{"formula": "GaP", "sg": "F-43m", "case": "Si on P's site at the perfect screw dislocation, Burgers vector 1/2⟨110⟩, line along ⟨110⟩, core structure: glide set, reconstructed with a double period, one defect per 15.4 Å of line", "xc": "r2SCAN meta-GGA", "nearest-neighbor distance of Si in bulk, q = -1 [Å]": 2.35, "q_Löwdin(Si), bulk, defect charge -1 [e]": -0.08}
{"formula": "germanium", "sg": "Fd-3m", "case": "Si_Ge at the perfect screw dislocation, Burgers vector 1/2⟨110⟩, line along ⟨110⟩, core structure: glide set, reconstructed with a double period, one defect per 16.1 Å of line", "xc": "r2SCAN meta-GGA", "distance between Si and its closest neighboring atom at the core, charge 0 [Å]": 2.37, "Loewdin partial charge of the silicon atom at the dislocation core, for overall defect charge 0 [e]": 0.14, "separation between the most favourable binding site and the centre of the dislocation core in charge state 0 [Å]": 4.3, "Voronoi excess volume, before segregation, of its most favourable core site at charge 0 [%]": -3.3}